First-principles data

According to SCAN+rVV10, Ga4TeSeS2 (space group No. 8) has a directional harmonic mean hole mass ⟨1/m$_{h}$*⟩⁻¹ of 0.340 m₀ and a ΔE$_{mix}$ vs. C2/m Ga$_{2}$SeS and C2/m Ga$_{2}$TeS of 8.574 meV per atom.
At the r2SCAN+rVV10+SOC level, rhombohedral Sc$_{3}$InS$_{6}$ (space group R3) shows an average electron effective mass of 0.75 m₀.
At the r2SCANh level, orthorhombic Al$_{2}$NP (space group Pmn2$_{1}$) (-1% biaxial strain in the (001) plane) shows a computed bandgap energy of 1.16 eV.
According to rev-vdW-DF2, Zr2IClBr4 (space group Pm) has an atomic volume of 31.7 Å³ per atom.